NaSbTe₂ [No. 99] by PET-OMat-S (machine-learned potential) → atomic volume 33.1 Å^3/atom
ordered Mg₀.₂Zn₀.₄Cd₀.₄Te [No. 1] by PET-OMat-S (machine-learned potential) → bulk modulus B_0 37 GPa
ordered LiVSe₂.₅S₀.₅ [No. 1] by PBEsol (remark: doubtful: it relaxed to a cell whose proportions differ from the given one's by over 8%) → atomic volume 23.6 Å^3/atom
NaZnAsO4 [I-4], -1% uniaxial strain along [100] by SevenNet-l3i5 (machine-learned potential) → strain energy per atom 0.176 meV/atom, σ (uniaxial, tension positive) -0.366 GPa
LiZn2ScSe4 [I-42m], at 1 GPa by PBEsol → static dielectric constant 9.5
LiBa2AgSb2 [P-6m2] by vdW-DF-cx → effective mass of electrons 0.27 mₑ
AgGaAl₅ [No. 123] by HSE06 → atomic volume 17.8 Å^3/atom
BiSeO [No. 139] by SevenNet-0 (machine-learned potential) → atomic volume 21.0 Å^3/atom